Within SOGGA, Nb3W4Mo in I4/mmm (at 2.5 GPa) is found to have a computed band gap E<sub>g</sub> of 0.00 eV.

Within WC, tetragonal BaSrPt in P4/nmm, no. 129 is found to have a computed band gap E<sub>g</sub> of 0.00 eV.

trigonal PbZn<sub>7</sub>O<sub>8</sub> in P3m1, no. 156 was studied in PBEsol, where its computed band gap E<sub>g</sub> equals 1.16 eV.

cubic Hf<sub>3</sub>Rh in Pm-3n, no. 223 was studied in HSEsol, where its computed band gap E<sub>g</sub> equals 0.00 eV.

monoclinic Ti<sub>3</sub>Co<sub>2</sub>PtSi<sub>3</sub> in Cm, no. 8 (uniaxial [001] strain of +1%) was studied in PBEsol, where its computed band gap E<sub>g</sub> equals 0.00 eV.

Within M08-SO, monoclinic C<sub>2</sub>H<sub>3</sub>AuClN in P2<sub>1</sub>/m, no. 11 (at 2 gigapascals) is found to have a computed band gap E<sub>g</sub> of 6.31 eV.

Within PBEsol, AlB2-type CrB2 in P6/mmm (+1% biaxial strain in the (0001) plane) is found to have a computed band gap E<sub>g</sub> of 0.00 eV. Experimentally, unstrained CrB2 (P6/mmm) has a band gap of 0 eV (a metal, no gap).

monoclinic ZrTaSnS<sub>6</sub> in Cm, no. 8 was studied in HSEsol, where its computed band gap E<sub>g</sub> equals 0.00 eV.

tetragonal TaMn<sub>2</sub>Ga in P4/mmm, no. 123 was studied in HSE06, where its computed band gap E<sub>g</sub> equals 0.00 eV.

rhombohedral RuAgF<sub>6</sub> in R-3, no. 148 (+2.4% [0001] uniaxial strain, lateral dimensions fixed) was studied in HSE06, where its computed band gap E<sub>g</sub> equals 2.47 eV.

Within r²SCANh, orthorhombic BiSbO<sub>4</sub> in Cmc2<sub>1</sub>, no. 36 is found to have a computed band gap E<sub>g</sub> of 3.61 eV.

Within HSE06, NiAs-type IrSn in P63/mmc is found to have a computed band gap E<sub>g</sub> of 0.00 eV.